Calculated properties

Task: estimate the transition-state theory on r2SCAN+rVV10 result for the etch step (*Ge)(*GeH)2GeF + HF(g) → (*Ge)(*GeH)GeF2 + *GeH2 (HF breaking the Ge-Ge chain bond) on Ge(110) with a monolayer of H (one on each outermost Ge atom) (1.36 nm² cell) (remark: this method missed its lab check on barriers).
Answer: base-10 logarithm of the reaction rate in s⁻¹ per unoccupied site, starting from the gaseous reactant at 1 Torr and 25 °C -21.4, base-10 logarithm of the reaction rate in s⁻¹ per unoccupied site, starting from the gaseous reactant at 1 Torr and 250 °C -10.9, base-10 logarithm of the reaction rate in s⁻¹ per unoccupied site, starting from the gaseous reactant at 1 Torr and 600 °C -5.2, log10 k (k in s⁻¹, reaction from the adsorbed state, 25 °C) -19.2, log10 k (k in s⁻¹, reaction from the adsorbed state, 250 °C) -5.8 and log10 k (k in s⁻¹, reaction from the adsorbed state, 600 °C) 1.4

Task: estimate the ωB97M-V//ωB97X-D3(BJ) result for the gas-phase dissociative ionization e⁻ + toluene → Ph⁺ + CH3 + 2 e⁻.
Answer: E_th (thermochemical, 0 K) 12.50 eV

Task: estimate the optB86b-vdW result for an antiparallel HfS2 homobilayer with the stacking sequence AbC CbA (at -2% biaxial strain, sites lettered from the bottom, anions in capitals) (remark: not checked against measurements; sensitive to the choice of valence shells).
Answer: total energy relative to the AbC AcB stacking 58.90 meV per unit cell and interlayer distance between facing atomic planes 3.470 Å

Task: estimate the a mean-field microkinetic model on optB88-vdW//rev-vdW-DF2 (worse than guessing on published processes) result for the (EtCp)Rh(CO)2/purge/H2O/purge sequence for thermal ALD of Rh on Rh(111) (doses: 10 Pa for 2 s then 100 Pa for 10 s, with 5 s purges) (remark: this model missed its lab check; the model has no sink for the precursor's carbon, so any that stays limits growth; self-limited growth, with solid C favoured).
Answer: net growth per cycle (GPC) of Rh at 200 °C 0.26 atoms/nm² and net growth per cycle (GPC) of Rh at 300 °C 3.2 atoms/nm²

Q: What does harmonic transition-state theory on rev-vdW-DF2 give for the reaction Ti(N(CH3)2)2Cl* → Ti(N(CH3)2)Cl* + N(CH3)2* on Al-terminated γ-TiAl(110) (remark: this method missed its lab check on barriers)?
A: The log10 of the forward rate constant in s⁻¹ at 200 °C is 3.8, the log10 of the forward rate constant in s⁻¹ at 300 °C is 5.3, the log10 of the forward rate constant in s⁻¹ at 400 °C is 6.4 and the log10 k_b (s⁻¹ per site, unit coverages) at 300 °C is 6.6.

Q: What does LAK ΔSCF on r2SCAN geometries give for an In atom (neighbours O at 2.05, 2.12, 2.14 and 2.26 Å; H at 1.85 Å; nearest metal Zn at 3.09 Å; 1.85 Å from the defect) at an O vacancy holding one H (charge -1; as H on metal; the missing O was bonded to 2 In and 1 Ga; nearest metals Ga at 1.9 Å, In at 2.0 Å, In at 2.2 Å, Zn at 3.3 Å and Zn at 3.4 Å) in low-density a-InGaZnO4 model with ρ = 4.75 g·cm⁻³ (remark: not checked against measurements; a learned potential made the glass; the structure isn't a minimum in HSE06; metals trap two of the electrons, and in HSE06 such forms are almost never as stable as charge +1; without the cell's charged background, about 0.2 eV higher per unit of positive charge)?
A: The In 3d XPS binding energy shift vs. the mean over In atoms in the defect-free film is 0.29 eV.

Task: estimate the BEEF-vdW on rev-vdW-DF2 geometries result for an ordered monolayer of the aminosilane C6H17NSi (O-H* + R-SiMe2(NMe2) → O-SiMe2R* + HNMe2, R = ethyl) on surface-hydroxylated alpha-Al2O3(0001) with bridged OH groups at an areal density of 15.3 nm⁻² (2.04 molecules per nm², 2 per cell) (remark: this kind of calculation missed its lab check; such changes were mostly too negative).
Answer: work function change upon coating (vacuum level shift, no band bending) 0.28 eV

Task: estimate the r2SCAN result for an In atom (bonded to 4 O; 2.87 Å from the defect) at an O vacancy holding one H (charge -1; as H on metal; the missing O was bonded to 3 In and 1 Ga; nearest metals In at 2.2 Å, In at 2.2 Å, Ga at 2.6 Å, In at 2.9 Å and In at 3.0 Å) in amorphous In-Ga-Zn oxide (In:Ga:Zn = 4:1:1) (remark: such values missed their lab check, which had only other elements; a learned potential made the glass; metals trap two of the electrons, and in HSE06 such forms are almost never as stable as charge +1; includes a lasting rearrangement of the glass).
Answer: ¹¹⁵In NMR quadrupolar coupling parameter C_Q 141 MHz and electric field gradient asymmetry parameter 0.30

Q: What does transition-state theory on optB88-vdW//r2SCAN+rVV10 give for the reaction [C4H9S]* + Ru(dmbd)(CO)3 → [C4H9S]Ru(dmbd)(CO)2* + CO (Ru(dmbd)(CO)3 = tricarbonyl(2,3-dimethylbutadiene)ruthenium) at a full inhibitor layer of butanethiol (bound by BuSH → C4H9S* + ½ H2; 5.6 per nm²), less one molecule per cell, on pristine (100) surface of TiN (1.78 nm² cell, gas at 10 Pa) (remark: not checked against measurements; a spectator ligand has slipped on or left its metal; from a constrained structure, not a true saddle; its electronic state is in doubt; the reference layer relaxed to a lower form; the separated products may be too high; with estimated vibrations)?
A: The log10(r_net / s⁻¹) per site at 150 °C, competing reactions neglected is -29.0, the log10(r_net / s⁻¹) per site at 250 °C, competing reactions neglected is -24.1 and the log10(r_net / s⁻¹) per site at 350 °C, competing reactions neglected is -20.8.

Q: What does LAK give for an O vacancy in a stack of monoclinic ZrO2(010) between TiN(001) electrodes with 5.5 more O per nm² (9.4 Å from the electrode's outer plane at interface 2, in the monoclinic ZrO2, at a site bonded to 3 Zr, 9.2×10¹³ per cm²) (remark: one site in one model; a lone defect's would differ; not checked against measurements)?
A: The E_form (E_F = electrode Fermi level, μ referenced to molecular O2) is 5.95 eV, the energy change for transferring the O from this site into the electrode in place of an inner N, which shifts towards or into the interface (negative when favourable) is 5.26 eV, the scavenging energy for moving this site's O into an existing N vacancy in the electrode (negative = favourable) is 1.23 eV and the energy cost of taking O from this site to the nearer interface (negative = energy gain) is 4.00 eV.

Q: What does r2SCAN+rVV10 give for the reaction RuCp2 → Ru(C5H5)* + C5H5* (RuCp2 = bis(cyclopentadienyl)ruthenium) on a-Ta2O5 with an OH site density of 4.7 sites/nm² (1.27 nm² cell) (remark: one patch of a glass that a learned potential made; the slab has a lower form)?
A: The interatomic distance across the newly formed Ru–O bond in the relaxed product is 2.17 Å and the interatomic distance across the newly formed C–Ta bond in the relaxed product is 2.42 Å.

Task: estimate the r2SCAN result for interstitial O at the coincidence interface of CoAl(110) with Si-terminated 3C-SiC(111) (one solute atom per 0.90 nm², matched at 8:11 surface cells, rotated by 12.4°, SiC strained by 3.1% and -3.3%) (remark: this method missed its lab check; an idealized interface, with no sites tried inside the SiC; may not be fully relaxed; the host has moments that may be an artifact; the interface was relaxed in a higher electronic state; includes a transfer of charge that parted faces wouldn't have).
Answer: Rice-Wang strengthening energy per solute atom (positive = strengthening, negative = embrittling), solute remaining on the SiC surface -0.41 eV and solute effect on work of separation, ΔW_sep per unit area, solute on the SiC cleavage surface -0.07 J m⁻²

Task: estimate the r2SCAN+rVV10 result for AlN (wurtzite), Zn content 8.33% and Si content 8.33% of cation sites (stress-free, one quasi-random Al40Zn4Si4N48 cell) (remark: this method missed its lab check).
Answer: ε_∞,⊥ 4.33 and high-frequency relative permittivity ε_∞ along c 4.54

Q: What does rev-vdW-DF2 give for the reaction CH3C(O)CHC(CH2)O* → CH2C(O)CHC(CH2)O* + H* on Pt(111) (remark: not checked against measurements)?
A: The energy of reaction with all species adsorbed separately is -0.08 eV.

Task: estimate the HSE06 on r2SCAN geometries result for an O atom (bonded to 2 In and 1 Zn; to 3 In without the defect; 2.83 Å from the defect) at an O vacancy holding two H (charge 0; as two H on metals; the missing O was bonded to 4 In; nearest metals In at 1.9 Å, In at 2.4 Å, In at 2.6 Å, In at 3.5 Å and In at 3.6 Å) in non-crystalline In–Ga–Zn oxide with [In]:[Ga]:[Zn] = 2:1:1 (remark: such values missed their lab check; a learned potential made the glass; includes a lasting rearrangement of the glass).
Answer: electric quadrupole coupling constant C_Q of the O-17 nucleus 4.40 MHz

Q: What does ωB97M-V without VV10//ωB97X-D3(BJ) give for gaseous SnCl3(NC4H8) (name: trichloro(pyrrolidino)tin) (remark: not checked against measurements)?
A: The orientationally averaged static electronic polarizability is 19.8 Å^3.